First-principles data

Compound, Symmetry, Case, Theory, Remark, Magnetic moment [Bohr magnetons per atom]
MnCoNi2, Pmmm, "-2.4% (001) biaxial strain, out-of-plane dimension fixed", DFT (PBEsol), not the ground state, 1.2
BeMnSeS, Pmm2, -, DFT (PBEsol), not the ground state, 1.2